Calculated properties

Within DFT-PBEsol, SnSi4 (C2/m) (remark: without LO-TO splitting) is found to have a highest zone-center phonon of 488 cm⁻¹.
Within r2SCAN0, Pb₂MgSnTe₄ (P2/m) is found to have a computed band gap of 1.2 eV.
Within PET-MAD-S 1.6 (machine-learned potential), InAl₅P₃N₃ (P3m1) is found to have a lowest optical phonon at the zone centre (negative if imaginary) of 52.44 cm⁻¹.
Cs₂SrPb₂Se₄ (C2/m) was studied in DFT-r2SCAN, where its formation energy equals -1.3 eV per atom.
Within DFT-r2SCAN, AlGaZnO₄ (R3m) is found to have a lowest optical phonon at the zone centre (negative if imaginary) of 107.2 cm⁻¹, a mean electronic relative permittivity of 3.619, a long-wavelength refractive index (mean over directions) of 1.902 and a birefringence (extraordinary less ordinary index) of 0.025.
Within PET-OMat-S (machine-learned potential), alpha-Li₂O (under uniaxial strain of +3% in the [111] direction) is found to have a mean lattice thermal conductivity at 300 K of 15.96 W/(m K), a lattice thermal conductivity across the c axis at 300 K of 17.02 W/(m K), a lattice thermal conductivity along the c axis at 300 K of 13.84 W/(m K) and a mean lattice thermal conductivity at 300 K with a single isotope of each element of 16.36 W/(m K).
Within rev-vdW-DF2, Ag₂FeVS₄ (Amm2) (remark: not the ground state) is found to have a magnetic moment of 0.1 μB per atom.
LiCdPTe₄ (I4̄) (under uniaxial strain of -0.8% in the [110] direction) was studied in DFT-HSE06, where its computed smallest direct gap equals 1.898 eV, its energy relative to the unstrained cell equals 0.105 meV/atom and its uniaxial stress, positive in tension equals -0.128 GPa.
Pt₂CuAl (P4/mmm) was studied in DFT-HSE06, where its volume equals 14 Å³ per atom.
Within DFT-PBEsol, Ta₂CN (P3m1) is found to have a formation energy of -0.4 eV per atom.
SrCaNi₂Zn (Imm2) was studied in r2SCAN+rVV10, where its density of states within about 0.2 eV of the Fermi level equals 0.519 states/eV per atom.
Within DFT (LDA), ordered GaAs₀.₄Sb₀.₆ (R3̄m) is found to have a computed band gap of 0.0 eV.
Within DFT-PBEsol, Zn2Sc3InO8 (R-3m) is found to have a formation energy of -2.6 eV per atom.
Within r2SCAN+D3(BJ), SbNS₂F₆ (C2/m) (at 3 GPa) is found to have a change in volume of -11.50 %.
Ti6Nb2VZn3 (Cmmm) (-2.4% biaxial strain in the (001) plane) was studied in DFT-r2SCAN (remark: without LO-TO splitting), where its highest zone-center phonon equals 271 cm⁻¹.
Within r2SCAN+D3(BJ), rhombohedral BiAlO3 (R3c) (+6.75% shear strain between [1-100] and [11-20]) is found to have a static dielectric constant of 52. Experiment gives unstrained BiAlO3 (rhombohedral, R3c) a static permittivity of 94.2 (ceramic, 298 K).
In3Ga2As4Sb (R3m) (+2% biaxial strain in the (0001) plane, other dimensions held) was studied in DFT-HSE06, where its computed band gap equals 0.0 eV.
Ti₃In (Pm3̄n) was studied in DFT-r2SCAN (remark: without LO-TO splitting), where its highest zone-center phonon equals 327 cm⁻¹.
BaRaPd₂O₆ (P3m1) was studied in DFT-HSE06, where its lowest optical phonon at the zone centre (negative if imaginary) equals 68.58 cm⁻¹.
Al₆N₂P₂SbAs (P1) was studied in LAK (remark: doubtful: it includes the strain energy of another functional's geometry), where its energy of mixing from Al3NPSb and Al3NPAs in the Cm structure equals 11.05 meV/atom.
Within DFT (LDA), P2SSe2 (R-3m) (remark: without LO-TO splitting) is found to have a highest zone-center phonon of 384 cm⁻¹.
Zr₂CoIr₃In₂ (C222) (under biaxial strain of +3% in the (010) plane, other dimensions fixed) was studied in mBEEF, where its computed band gap equals 0.0 eV.
Ir₄P₄Te₃S (R3) (-3% (0001) biaxial strain) was studied in BLYP, where its volume equals 19 Å³ per atom.
SrRhO₃ (Imma) was studied in AM05, where its density of states within about 0.2 eV of the Fermi level equals 0.783 states/eV per atom, its spin polarisation near the Fermi level equals -26.23 % and its largest spin moment on one atom equals 0.464 μB.
Within rev-vdW-DF2, WPtHg (P4/nmm) is found to have a density of states within about 0.2 eV of the Fermi level of 0.476 states/eV per atom.
AsTe3 (Pmmm) (on the lattice of SbTe3) was studied in N12, where its lowest optical phonon at the zone centre (negative if imaginary) equals -92.95 cm⁻¹.
NiB (Cmcm) was studied in TM, where its density of states within about 0.2 eV of the Fermi level equals 0.281 states/eV per atom and its mean Fermi velocity equals 4.900 10⁵ m/s.
Within DFT-r2SCAN, Cs₃RbPd₂Se₄ (C2) is found to have a formation energy of -1.1 eV per atom.
Within DFT-PBEsol, Zr₂Ag₂GaAl (P6̄m2) is found to have an elastic constant C33 of 136.2 GPa, an elastic constant C44 of 55.77 GPa, a Drude plasma energy (mean over directions) of 4.458 eV, a Drude plasma energy (in the basal plane) of 2.751 eV, a Drude plasma energy (along c) of 6.670 eV and a resistivity times mean free path, ρλ (mean over directions) of 10.45 10⁻¹⁶ Ω m².
Within DFT-PBEsol, NaGeAs (R3m) (remark: without LO-TO splitting) is found to have a highest zone-center phonon of 270 cm⁻¹.
Within DFT-r2SCAN, LuInNb₂O₈ (Cm) is found to have a formation energy of -2.9 eV per atom.
Ca₄BiTe₂Br (I4/mmm) (at 2 GPa) was studied in MACE-MPA-0 (machine-learned potential), where its lowest optical phonon at the zone centre (negative if imaginary) equals 56.04 cm⁻¹.